PBEsol+D3(BJ) run on Ba4SrMg3Si4 (space group Pm) (remark: doubtful: it includes the strain energy of another functional's geometry) finished: energy of mixing from BaSrSi and BaMgSi in the Pnma structure = 22.95 meV/atom